Q: What does r²SCAN+rVV10 give for Ag2CuSbO4 (P2/c)?
A: The formation energy is -0.8 eV per atom.

Task: estimate the r2SCAN result for Pt2MoO7 (P21/c).
Answer: formation energy -1.1 eV per atom